DFT results

DFT (r2SCAN) gives an O atom (bonded to 2 In and 3 Zn; to 1 In and 3 Zn without the defect; 1.83 Å from the defect) at interstitial H (charge -1; as a hydroxyl; nearest metals Zn at 2.2 Å, Zn at 2.3 Å, In at 2.5 Å, In at 2.6 Å and In at 2.7 Å) in amorphous InGaZnO4 generated with a cooling rate of 270 K/ps (remark: not checked against measurements; a learned potential made the glass; metals trap two of the electrons, and in HSE06 such forms are almost never as stable as charge +1; includes a lasting rearrangement of the glass; without the cell's charged background, about 0.2 eV higher per unit of positive charge; with the core hole its sign may differ) an O 1s binding energy shift in the initial-state approximation, relative to the O mean in the pristine film of -0.38 eV and an initial-state O 1s core-level binding energy shift relative to the same atom in the defect-free structure of -0.09 eV.